Calculated properties

compound, case, functional, remark, IR intensity per cell with the field normal to the surface [km/mol]
α-quartz SiO₂(0001) surface with 9.7 geminal silanols/nm², "band of the umbrella of CH3 bonded to Si (3 modes per cell) at the reacting site after the step O-H* + SiMe3(NMe2) → O-SiMe3* + HNMe2, slab model with a cell area of 1.4 nm²", r2SCAN+rVV10, not checked against measurements; the product may have lower forms, 17